{"formula": "MgSbAs", "sg": "Pna2₁, orthorhombic", "xc": "DFT (LDA)", "remark": "doubtful: it includes the strain energy of another functional's geometry", "ΔE_mix vs. Pna21 MgSb₂ and Pna21 MgAs₂ [meV/atom]": 6.754}
{"formula": "Mg4SbAs7", "sg": "P1", "xc": "WC", "ΔE_mix vs. Pna21 MgSb₂ and Pna21 MgAs₂ [meV/atom]": 5.744}